When Rb2CdP2O7 (P21/c) is calculated with r2SCAN, the hole effective mass along a* is 5.9 m₀.
When PdGa2Br4Cl4 (C2/m) is calculated with r2SCAN+rVV10, the hole effective mass at 11° from [10−1] is 6.1 m₀, the hole effective mass at 21° from [101] is 19 m₀ and the hole effective mass along the b axis is 31 m₀.
We ran r2SCAN+U on BaCoTeO5 (C2/c) and found that its hole mass 4° off the bc-plane normal is 6.6 m₀ and its hole effective mass along the b axis is 14 m₀.
We ran r2SCAN+U+rVV10 on CdMnBr4 (R-3m) and found that its basal-plane hole effective mass is 1.7 m₀.
We ran r2SCAN+rVV10 on stannite-type Cu2MnGeTe4 and found that its basal-plane hole effective mass is 0.70 m₀ and its m_h* along c is 0.55 m₀.
We ran r2SCAN on lithium ytterbium polyphosphate (LiYbP4O12) (C2/c) and found that its hole mass 4° off the c-axis is 32 m₀.
When La3AlS6 (Cmc21) is calculated with r2SCAN+rVV10, the m_h* along c is 0.51 m₀, the hole effective mass along the b axis is 4.5 m₀ and the a-axis hole effective mass is 5.5 m₀.
We ran r2SCAN+rVV10 on C20H16N2 (P21) and found that its hole effective mass along the b axis is 2.4 m₀ and its effective hole mass along a direction 2° from the a axis is 28 m₀.
We ran r2SCAN+U on manganese(III) arsenate (MnAsO4) (P21/c) and found that its hole mass 14° off the bc-plane normal is 3.3 m₀, its hole effective mass along the b axis is 3.8 m₀ and its hole mass 14° off the c-axis is 10 m₀.
We ran r2SCAN+U on NaCoPaO4 (Imma) and found that its hole effective mass along the b axis is 3.4 m₀, its m_h* along c is 5.6 m₀ and its a-axis hole effective mass is 14 m₀.
When C8H10O3 (P21) is calculated with r2SCAN+rVV10, the hole effective mass along the b axis is 2.6 m₀, the effective hole mass along a direction 26° from the a axis is 6.3 m₀ and the hole effective mass at 7° from [10−1] is 17 m₀.
When Rb3Li2RhF9 (P-3m1) is calculated with r2SCAN, the basal-plane hole effective mass is 20 m₀.
When HfTaMoO6 (P-31c) is calculated with r2SCAN+U, the basal-plane hole effective mass is 11 m₀ and the m_h* along c is 16 m₀.
When PrNdGeI2 (P3m1) is calculated with r2SCAN+rVV10, the basal-plane hole effective mass is 0.77 m₀ and the m_h* along c is 7.5 m₀.
When ScPSe3S (P-1) is calculated with r2SCAN+rVV10, the hole effective mass m_h* at 5° from the b* axis is 0.73 m₀, the hole mass 7° off the c-axis is 1.6 m₀ and the hole mass 7° off the bc-plane normal is 3.2 m₀.
We ran r2SCAN+rVV10 on 3R-niobium(IV) sulfide and found that its basal-plane hole effective mass is 1.9 m₀ and its m_h* along c is 6.6 m₀.
We ran r2SCAN on PrZr3F15 (R3m) and found that its basal-plane hole effective mass is 20 m₀ and its m_h* along c is 31 m₀.
When CaGeP2 (I-42d) is calculated with r2SCAN, the basal-plane hole effective mass is 0.69 m₀ and the m_h* along c is 0.25 m₀.
We ran r2SCAN on sodium cyanate (NaOCN) (R3m) and found that its basal-plane hole effective mass is 3.8 m₀ and its m_h* along c is 4.3 m₀.
We ran r2SCAN on BaReN3 (C2/c) and found that its hole effective mass along the b axis is 3.9 m₀, its effective hole mass along a direction 8° from the a axis is 4.7 m₀ and its hole effective mass at 8° from the normal to the ab plane is 11 m₀.
When C4H14Cl2N2O (C2/c) is calculated with r2SCAN+rVV10, the effective hole mass along a direction 20° from the a axis is 8.2 m₀, the hole effective mass along the b axis is 21 m₀ and the hole effective mass at 20° from the normal to the ab plane is 27 m₀.
We ran r2SCAN on In6MoO12 (R-3) and found that its basal-plane hole effective mass is 7.6 m₀ and its m_h* along c is 5.8 m₀.
When PuS2Cl2 (C2/m) is calculated with r2SCAN+rVV10, the hole effective mass at 3° from [101] is 2.3 m₀, the hole effective mass along the b axis is 35 m₀ and the effective hole mass m_h parallel to [10−1] is 39 m₀.
We ran r2SCAN+rVV10 on Mg2Al2Po5 (P-3m1) and found that its basal-plane hole effective mass is 0.61 m₀.